Calculated properties

According to HSE06, ordered GeSe0.25Te0.75 (Pm, #6) (at 6 GPa) has a cell volume per atom of 23.5 Å3/atom.

According to r²SCAN, ScTiCu (P4/nmm, #129) has a cell volume per atom of 17.4 Å3/atom.